DFT results

V4Pd2AlBi (Cm) by DFT (PBEsol) → avg. NN distance at the V site (12 neighbors) 2.803 Å